C dopant on the N sublattice at the (21-30)-plane 180° domain wall in wurtzite AlN, an IDB* with a kink every 2½ cells, whose step moves those kinks, charge -1, one defect per 82 Å² of wall | LDA on r²SCAN+rVV10 geometries (remark: not checked against measurements; uncorrected for its images' field, which can attract the wall) | defect–wall interaction energy, with attraction counted as positive: 0.010 eV | absolute value of the defect energy difference between the two domains: 0.000 eV
4-layer stack of BN in Ab Bc Cb Bc stacking, sites lettered from the bottom, anions in capitals | DFT (LDA) (remark: not checked against measurements; the LDA lacks long-range dispersion) | binding energy per interface between layers: 10.11 meV/Å²
single W adatom on a pseudomorphic Au monolayer on W(110) | transition-state theory on r²SCAN+rVV10 (remark: not checked against measurements; a lower site may have been missed; the adatom is metastable, as it's lower once it enters or rearranges the surface; functionals disagree on its spin; the added element's arrangement is assumed; the prefactor is assumed, and may be tenfold off) | exchange rate per path with a surface atom at 25 °C: 2.7e+07 s⁻¹ | exchange rate per path with a surface atom at 100 °C: 2.7e+08 s⁻¹ | exchange rate per path with a surface atom at 250 °C: 3.6e+09 s⁻¹ | exchange rate per path with a surface atom at 400 °C: 1.5e+10 s⁻¹
gas-phase dissociation ZrF4(SMe2) → ZrF3(SMe2) + F | PBE0-D3(BJ)//ωB97X-D3(BJ) (remark: not checked against measurements) | BDE(0 K): 6.56 eV
the Σ3 (22-1)/(001)[1-10] asymmetric tilt grain boundary in fcc Rh | DFT (r2SCAN) (remark: this method missed its lab check) | excess energy of the grain boundary per unit area: 1.166 J m⁻² | interfacial excess volume per unit area: 0.22 Å
OH-covered a-InGaZnO4 with 6.9 OH nm⁻², reaction O-ZnEt* + H2O → O-Zn(OH)* + C2H6 (co-reactant's ligand exchange; following O-H* + ZnEt2 → O-ZnEt* + C2H6; the grafted Zn is bonded to two O of the surface), 1.16 nm² cell | transition-state theory on HSE06-D3(BJ)//r²SCAN+rVV10 (remark: r2SCAN+rVV10 missed its lab check on barriers; one patch of a glass that a learned potential made; the barrier may be largely the molecule's release from another site) | common logarithm of the barrier-crossing frequency per free site, in s⁻¹, from the gas at 1 Torr and 100 °C: -6.7 | common logarithm of the barrier-crossing frequency per free site, in s⁻¹, from the gas at 1 Torr and 200 °C: -5.2 | common logarithm of the barrier-crossing frequency per free site, in s⁻¹, from the gas at 1 Torr and 300 °C: -4.3 | common logarithm of the barrier-crossing frequency per free site, in s⁻¹, from the gas at 1 Torr and 400 °C: -3.6 | log10(k/s⁻¹) from the adsorbed state at 100 °C: -6.3 | log10(k/s⁻¹) from the adsorbed state at 200 °C: -2.5
Al substituting for Sc at the coincidence interface of Al3Sc(111) with two sheets of graphene, one antisite atom per 0.87 nm², matched at 3:16 surface cells, rotated by 30°, graphene strained by 1.8% and 1.8% | RPBE+D4 (remark: the same calculation in r2SCAN missed its lab check; an idealized interface, with no sites tried inside the graphene) | Rice-Wang change in the work of separation per antisite atom (negative if embrittling) (antisite atom on the graphene fracture surface): 3.54 eV
HfZrO4 (space group Pc), interstitial H next to interstitial O, polar orthorhombic phase, Hf and Zr in alternate (001) planes, charge +1, on the O site with 2 Zr at 2.04 to 2.16 Å and 1 Hf at 2.13 Å, atom: O with 1 O at 1.45 Å, 2 Hf at 2.10 to 2.74 Å and 2 Zr at 2.18 to 2.75 Å, bonded to the defect's own O | DFT (r2SCAN) | ground-state q_Bader(O): -0.69 e | shift in the QTAIM atomic charge of O from its value in the defect-free crystal: 0.63 e
rock-salt NbC (space group Fm-3m) | DFT (PBEsol) | unit-cell edge length a: 4.450 Å; vs experiment: a = 4.47 Å (fcc, 298 K)
bare NiAl(110), C atom (bonded to 2 H, N and C; one of 2 alike) of intact adsorbed HNEt2, coverage 1.08 per nm² | r²SCAN ΔSCF on r²SCAN+rVV10 geometries (remark: not checked against measurements; the hole is probably overscreened in this small cell) | core-level C 1s binding-energy shift (relative to C bonded to 2 H, N and C in gaseous HNEt2, after adding the adsorbate-free surface's work function): -0.41 eV | final-state (screening) part of the C 1s shift (relative to C bonded to 2 H, N and C in gaseous HNEt2, after adding the adsorbate-free surface's work function): -2.10 eV
α-cristobalite SiO2(101) featuring 4.9 non-geminal silanols per nm², after F-for-OH exchange of 4.9 per nm², 1.63 nm² cell | r²SCAN+rVV10 | energy of the highest occupied electronic state in the slab's upper half, with the vacuum level at zero: -9.39 eV | vacuum-referenced CBM projected on the upper half of the slab: -2.31 eV
Co substitutional at the Se site of freestanding single-layer 2H-MoSe2 | rev-vdW-DF2 | favored charge state with the Fermi energy at the gap centre: 0.00 e
bare β-Ga2O3(010), surface O atom (bonded to Ga, and to Mo of the adsorbate; 0.4 Å above the adsorbate-free surface's top heavy atom) beside the adsorbed product of the step MoO2Cl2 → MoO2Cl* + Cl*, coverage 0.73 per nm² | r²SCAN on r²SCAN+rVV10 geometries (remark: the surface is metastable, as it has a lower form; the product may have lower forms) | ground-state partial charge on O from Bader analysis: -1.13 e | net Bader charge of the core-ionized oxygen atom, core-hole charge included: -0.72 e
SiCl2OH* → SiCl2* + OH* on Si-terminated tetragonal MoSi2(112) | harmonic transition-state theory on RPBE//rev-vdW-DF2 | lg(k_fwd/s⁻¹) at 200 °C: 12.6 | lg(k_fwd/s⁻¹) at 300 °C: 12.7 | lg(k_fwd/s⁻¹) at 400 °C: 12.7 | base-10 logarithm of the per-site reverse rate constant in s⁻¹ at 300 °C and unit coverages: 9.3
Ru in place of one Mo atom 2.3 Å below the stepped Mo(321) surface | RPBE on rescaled rev-vdW-DF2 geometries (remark: the same calculation in rev-vdW-DF2 missed its lab check on pure metals) | substitution energy of Ru for Mo relative to bulk Ru and bulk Mo: 0.76 eV | E_seg (vs. equivalent site 4.0 Å deep, negative when this site is preferred): 0.25 eV
reaction Hf(N(CH3)2)2(NH2)* → Hf(N(CH3)2)2* + NH2* on Hf/N-terminated HfN(100) | harmonic transition-state theory on rev-vdW-DF2 (remark: this method missed its lab check on barriers; the program warned about an electronic state) | lg(k_fwd/s⁻¹) at 200 °C: 4.9 | lg(k_fwd/s⁻¹) at 300 °C: 6.4 | lg(k_fwd/s⁻¹) at 400 °C: 7.5 | base-10 logarithm of the per-site reverse rate constant in s⁻¹ at 300 °C and unit coverages: 8.8